DFT results

Calculations on the reaction SiHCH3* → CH3* + SiH* on Co/Si-terminated CoSi2(110) with r2SCAN+rVV10//rev-vdW-DF2 (remark: not checked against measurements) yield a ΔE$_{rxn}$ (species adsorbed separately) of -0.13 eV.

With rev-vdW-DF2//r2SCAN+rVV10, we obtain for the reaction Sn(NMe2)4 → Sn(NMe2)3* + NMe2* (dissociative adsorption) on Ge(100)-p(2×2) with tilted dimers and no adsorbates (1.28 nm² slab cell) (remark: not checked against measurements) a ΔE$_{rxn}$ from the separated reactants to the product of -3.27 eV and an E(product, best site found) − E(separated reactants) of -3.63 eV.

Calculations on the decomposition of CH$_3$CNCH$_3$* into CH$_3$CNCH$_2$* and H* over Ni/Si-terminated NiSi(010) (lattice constants ordered b < a < c) with rev-vdW-DF2 (remark: not checked against measurements) yield a ΔE$_{rxn}$ (species adsorbed separately) of 0.18 eV.

With RPBE//rev-vdW-DF2, we obtain for the Langmuir–Hinshelwood step cyclo[C(O)CCHCHCHCH](a) + O(a) → cyclo[C(O)CCCHCHCH](a) + OH(a) over Ir(100) (remark: not checked against measurements) a ΔE$_{rxn}$ (species adsorbed separately) of -0.22 eV.

With r2SCAN+rVV10, we obtain for the ligand transfer F* + SiCl2(CH3)2 → Cl* + SiFCl(CH3)2, which hands Cl to the added Zn atom (originally bonded to 5 F) on ZnF$_2$(110) carrying one additional ZnF$_2$ formula unit (lateral cell area of 1.65 nm²) (remark: not checked against measurements; the product has a lower form) a reaction energy at infinite separation of both reactants and products of -0.44 eV and a product desorption energy of 1.34 eV.

With r2SCAN+rVV10, we obtain for the ligand transfer F* + TiCl4 → Cl* + TiFCl3, which hands Cl to a top Hf atom (originally bonded to 6 F; already with 2 Cl in place of as many F) on (100)-oriented HfF$_4$ surface (lateral cell area of 1.52 nm²) (remark: not checked against measurements; other bonds change too) a reaction energy at infinite separation of both reactants and products of 0.59 eV, a ΔE from separated reactants to adsorbed products, prior to desorption of -0.54 eV and a product desorption energy of 1.14 eV.

With rev-vdW-DF2, we obtain for *CH$_3$CCHC(CH$_3$)O → *CH$_3$C(O)CHCCH$_2$ + *H on the Al/Ru-terminated RuAl(110) facet (remark: not checked against measurements) a ΔE$_{rxn}$ (species adsorbed separately) of -0.31 eV.

Calculations on the etch step *OH + *OH → *O + H2O(g) (H2O forming from OH and a neighbouring OH; once the site has reacted with 2 HBr) on bare bixbyite In2O3(111) (1.78 nm² cell) with HSE06-D3(BJ)//r2SCAN+rVV10 (remark: not checked against measurements; other bonds change too; the initial surface may have a lower form) yield a reaction energy (to the separated products, at the best site found) of 2.14 eV.

Calculations on the reaction Ta-O + H2S → Ta-SH + H-O of one molecule with one Ta-O bond in amorphous Ta2O5 (at one 2.02 Å bond picked as typical, with the attacked Ta bonded to 6 O, and the leaving O to 2 Ta at an angle of 167° to the bond) with r2SCAN on r2SCAN+rVV10 geometries (remark: the same calculation in r2SCAN+rVV10 missed its lab check on reaction energies; a learned potential made the glass; other bonds change too; the search is unsure in glasses with a metal; the attacked bond doesn't fully break) yield an overall reaction energy from the free gas molecule and guest-free glass to the product (negative if downhill) of 1.35 eV.

Calculations on the etch step (*Br)(*P)InBr2 → the surface without it + InBr3(g) (InBr3 leaving; once the site has reacted with 3 Br2) on clean InP(110) (lateral cell area of 1.47 nm²) with HSE06-D3(BJ)//r2SCAN+rVV10 (remark: not checked against measurements; it's only for a move to another site) yield a reaction energy to the adsorbed products, before desorption of -0.49 eV.

With HSE06-D3(BJ)//r2SCAN+rVV10, we obtain for the ligand transfer F* + CCl4 → Cl* + CFCl3, which hands Cl to a top Al atom (originally bonded to 5 F) on alpha-AlF$_3$ (01$\bar{1}$2), 5-fold coordinated site (lateral cell area of 1.92 nm²) (remark: not checked against measurements; the ligand ends on another atom) a reaction energy at infinite separation of both reactants and products of 0.07 eV and a product desorption energy of 0.05 eV.

Calculations on the reaction dmap* → CH3N(CH3)CH2C(CH3)O* + H* on Al-terminated Ni2Al3(10-11) (dmap: 1-dimethylamino-2-propoxide) with rev-vdW-DF2 (remark: not checked against measurements) yield a ΔE$_{rxn}$ (species adsorbed separately) of -0.05 eV.